Simulation summary

Compound	Theory	Remark	Result
SrTl(100) on Ni3P(110)	r2SCAN+rVV10	-	ideal work of separation 2.02 J/m^2; shortest interfacial contact distance 2.79 Å; contact potential difference Φ(SrTl) − Φ(Ni3P) -2.20 eV
Fd-3m MgCu2(111) on R-3m BaTiF6(11-20)	r2SCAN+rVV10	this method failed a lab check: work of separation	ideal work of separation 0.85 J/m^2
cubic GaN(110) on BeSiN2(010)	r2SCAN+rVV10	-	ideal work of separation 1.83 J/m^2; shortest interfacial contact distance 1.80 Å; potential step due to the interface dipole 0.03 eV
I-42d CdSnAs2(100) on F-43m ZnTe(100), fit 2	r2SCAN+rVV10	-	work of separation W_sep 1.25 J/m^2; shortest interfacial contact distance 2.42 Å; interface dipole barrier -0.22 eV
YbIn(110) on ZrSe3(001)	r2SCAN+rVV10	this method failed a lab check: work of separation	ideal work of separation 1.68 J/m^2
MgAg(110) on Ag2SeO4(011)	r2SCAN+rVV10	this method failed a lab check: work of separation	ideal work of separation 1.62 J/m^2
CuGaSe2(110) on YPtSb(110)	r2SCAN+rVV10	-	ideal work of separation 1.16 J/m^2; shortest interfacial contact distance 2.39 Å; potential step due to the interface dipole 1.09 eV
InF3(0001) on YAlO3(110)	r2SCAN+rVV10	-	ideal work of separation 1.85 J/m^2; shortest interfacial contact distance 1.82 Å; potential step due to the interface dipole 0.60 eV